{"compound": "Ir₃Ca₅O₁₂", "space_group": "P6̄2m", "method": "r2SCAN", "theoretical density [g/cm3]": 6.57, "decomposition energy ΔE_d (compound minus competing phases) [meV/atom]": -27, "cohesive energy [eV/atom]": 5.45, "electronic density of states at the Fermi level N(E_F) [per eV per atom]": 0.15}
{"compound": "Ni₄Zr₃Sb₄", "space_group": "I4̄2m", "method": "r2SCAN", "theoretical density [g/cm3]": 7.47, "decomposition energy ΔE_d (compound minus competing phases) [meV/atom]": -72, "cohesive energy [eV/atom]": 4.90}
{"compound": "LiTlCl4", "space_group": "C2/m", "method": "r2SCAN+rVV10", "theoretical density [g/cm3]": 4.11, "decomposition energy ΔE_d (compound minus competing phases) [meV/atom]": 1, "cohesive energy [eV/atom]": 2.87}
{"compound": "ZnEuSi", "space_group": "P6₃/mmc", "method": "r2SCAN", "theoretical density [g/cm3]": 6.17, "decomposition energy ΔE_d (compound minus competing phases) [meV/atom]": -53, "cohesive energy [eV/atom]": 3.35, "electronic density of states at the Fermi level N(E_F) [per eV per atom]": 0.65}